Computed values

Calculations on an O atom (bonded to 4 In; 3.78 Å from the defect) at an O vacancy holding one H (charge -1; as H on metal; the missing O was bonded to 3 In; nearest metals In at 1.8 Å, In at 2.2 Å, In at 2.2 Å, In at 2.9 Å and In at 3.6 Å) in amorphous In-Ga-Zn-O (In:Ga:Zn = 10:1:1) with HSE06 on r²SCAN geometries (remark: such values missed their lab check; a learned potential made the glass; it may ionize in a larger cell; metals trap two of the electrons, and in HSE06 such forms are almost never as stable as charge +1) yield a C_Q (e²qQ/h) of ¹⁷O of 2.35 MHz.
Calculations on an O atom (bonded to 1 In, 2 Ga and 1 Zn; 3.68 Å from the defect) at an O vacancy holding one H (charge +1; as H on metal; the missing O was bonded to 3 In and 1 Zn; nearest metals In at 2.2 Å, In at 2.5 Å, Zn at 2.5 Å, In at 2.5 Å and In at 3.0 Å) in amorphous In-Ga-Zn-O (In:Ga:Zn = 1:3:6) with r2SCAN meta-GGA (remark: such values missed their lab check; a learned potential made the glass; the sign means little, as η is near 1) yield a C_Q (e²qQ/h) of ¹⁷O of 1.81 MHz and an asymmetry parameter η of the electric field gradient tensor of 0.98.
With LAK on r²SCAN geometries, we obtain for an O atom (bonded to 1 In and 2 Ga; 3.04 Å from the defect) at interstitial H (charge -1; as H on metal; nearest metals In at 1.9 Å, In at 1.9 Å, Ga at 2.3 Å, In at 3.2 Å and Ga at 3.3 Å) in amorphous In-Ga-O with In:Ga = 2:1 (remark: such values missed their lab check; a learned potential made the glass; usually not the lowest form at this charge) a C_Q (e²qQ/h) of ¹⁷O of 3.14 MHz.
With LAK on r²SCAN geometries, we obtain for an O atom (bonded to 2 In and 2 Ga; 3.86 Å from the defect) at interstitial H (charge -1; as H on metal; nearest metals In at 1.8 Å, Ga at 2.2 Å, Ga at 2.5 Å, Ga at 2.7 Å and In at 2.8 Å) in amorphous In-Ga-Zn-O (In:Ga:Zn = 1:4:1) (remark: such values missed their lab check; a learned potential made the glass; usually not the lowest form at this charge; includes a lasting rearrangement of the glass) a C_Q (e²qQ/h) of ¹⁷O of 4.01 MHz.
Calculations on an O atom (neighbours Ga at 1.93 Å (which has 5 O), In at 2.02 Å (4 O), In at 2.11 Å (5 O); 3.42 Å from the defect) at interstitial H (charge -1; as H on metal; nearest metals In at 1.8 Å, In at 2.0 Å, Ga at 2.8 Å, Ga at 2.8 Å and In at 3.2 Å) in amorphous In-Ga-O with In:Ga = 1:5 with LAK on r²SCAN geometries (remark: such values missed their lab check; a learned potential made the glass; usually not the lowest form at this charge; includes a lasting rearrangement of the glass; the sign means little, as η is near 1) yield a C_Q (e²qQ/h) of ¹⁷O of -3.24 MHz and an asymmetry parameter η of the electric field gradient tensor of 0.98.
With LAK on r²SCAN geometries, we obtain for an O atom (bonded to 2 In and 1 Ga; 2.96 Å from the defect) at interstitial H (charge +1; as a hydroxyl; nearest metals Zn at 2.4 Å, Ga at 2.5 Å, In at 2.6 Å, In at 2.8 Å and In at 2.9 Å) in amorphous In-Ga-Zn-O (In:Ga:Zn = 4:1:1) (remark: such values missed their lab check; a learned potential made the glass) a C_Q (e²qQ/h) of ¹⁷O of 5.45 MHz.
Calculations on an O atom (bonded to 1 In, 2 Ga and 1 Zn; 3.00 Å from the defect) at an O vacancy holding one H (charge -1; as H on metal; the missing O was bonded to 2 In and 1 Ga; nearest metals In at 1.8 Å, In at 1.8 Å, Ga at 2.1 Å, In at 3.1 Å and Ga at 3.2 Å) in amorphous In-Ga-Zn-O (In:Ga:Zn = 4:2:3) with LAK on r²SCAN geometries (remark: such values missed their lab check; a learned potential made the glass; it may ionize in a larger cell; metals trap two of the electrons, and in HSE06 such forms are almost never as stable as charge +1) yield a C_Q (e²qQ/h) of ¹⁷O of -3.45 MHz.
Calculations on an O atom (bonded to 3 Ga; 3.73 Å from the defect) at interstitial H (charge -1; as H on metal; nearest metals Ga at 1.6 Å, Ga at 2.0 Å, Ga at 3.1 Å, Ga at 3.6 Å and Ga at 3.6 Å) in a-Ga2O3 with HSE06 on r²SCAN geometries (remark: such values missed their lab check; a learned potential made the glass; usually not the lowest form at this charge) yield a C_Q (e²qQ/h) of ¹⁷O of 6.37 MHz.